1. CdLiTeI [R3m, no. 160]: PBEsol+D3(BJ) effective mass of electrons 0.13 m_0
2. BaAgAsO4 [Cmcm]: N12 effective mass of electrons 0.39 m_0
3. LiTiPdIn [F-43m]: HSE effective mass of electrons 1.21 m_0
4. KNaZr2O6 [Cm]: HSE effective mass of electrons 1.21 m_0
5. BeMg3TeS3 [R3m]: r2SCAN+D4 effective mass of electrons 0.37 m_0
6. K2RbNaOI2 [I4mm, no. 107]: SCAN+rVV10 effective mass of electrons 0.35 m_0
7. ZnCd6S7 [R3m, no. 160]: r2SCAN+rVV10 effective mass of electrons 0.16 m_0
8. Cs5AgBr4 [I4/mmm]: PBEsol+D3(BJ) effective mass of electrons 0.38 m_0
9. CaAl2TiO6 [R3]: GGA-PBEsol (remark: doubtful) effective mass of electrons 3.13 m_0
10. CaZn4S4Se [R3m]: r²SCAN effective mass of electrons 0.20 m_0
11. Al4In2P3As3 [P3m1, no. 156]: r2SCAN+D4 effective mass of electrons 0.33 m_0
12. Cs3FrCl4 [Cmmm, no. 65]: r²SCAN effective mass of electrons 0.41 m_0
13. GaY2Lu2N5 [R-3m, no. 166]: r²SCAN effective mass of electrons 0.29 m_0
14. AgSbTe [C2/c]: r²SCAN effective mass of electrons 0.20 m_0
15. Al3CuAs2Se2 [P-4m2, no. 115]: GGA-PBEsol effective mass of electrons 0.12 m_0
16. Ti2HfBa3O9 [P-3m1, no. 164]: vdW-DF-cx effective mass of electrons 0.61 m_0